SrGeCO in P3m1; r2SCAN+rVV10; calculated band-gap energy: 0.00 eV
cubic Na4Zn4AsP3 in No. 215; GGA-PBEsol (remark: doubtful: the gap is so narrow that the bands may be inverted); m_e*: 0.02 m_0
WSSe, isolated sheet, biaxially strained in plane by +1%; GGA-PBEsol; m_e*: 0.32 m_0
monoclinic Ge3Si3N8 in No. 5, +1.2% strain applied along the [001] axis; PET-OMat-S+D3(BJ) (machine-learned potential); mean atomic volume: 10.5 Å³ per atom
LaAu3Al7 in R-3c; r²SCAN; DOS within ~0.4 eV of E_F: 0.182 states/eV per atom
tetragonal AlGaP2 in No. 115, P-4m2 ordering, 67% unlike pairs; GGA-PBE; mean atomic volume: 21.1 Å³ per atom
monoclinic Cr2HfZrN4 in No. 10; GGA-PBE; mean distance between the zirconium site and the 6 closest atoms: 2.241 Å
rhombohedral NbW in No. 166; GGA-PBE (remark: doubtful: it includes the strain energy of another functional's geometry); ΔE (vs. Cmmm phase): 459.5 meV per atom
cubic Cs2RbInF6 in No. 225; GGA-PBE; calculated smallest direct gap: 5.418 eV
rhombohedral NaHF2 in No. 166, -3.6% strain applied along the [0001] axis; GGA-PBEsol; avg. transverse strain ε_T: 1.675 %
hexagonal SiC in No. 194; GGA-PBE; DOS within ~0.2 eV of E_F: 0.107 states/eV per atom
hexagonal Sr2CuS3 in No. 174; GGA-PBE; formation energy from the elements: -1.10 eV/atom
orthorhombic DyLaNi2C4 in No. 38, +2.4% (001) biaxial strain; GGA-PBEsol; mean atomic volume: 13.0 Å³ per atom
monoclinic MgCd2MnS4 in No. 6, +1.8% shear, axes [100] and [001]; HSE; largest atomic spin magnetic moment: 4.461 Bohr magnetons
trigonal CsBiRe2O8 in No. 164, -1.5% (0001) biaxial strain; r²SCAN; unit-cell parameter a: 5.826 Å; lattice parameter c: 8.865 Å; calculated density: 5.368 g/cm3; average nearest-neighbor distance: 1.940 Å; minimum distance from O to its nearest neighbors: 1.745 Å; longest O bond length in the first coordination shell: 1.781 Å
monoclinic Y2ScAlN4 in No. 8; HSEsol; calculated smallest direct gap: 2.217 eV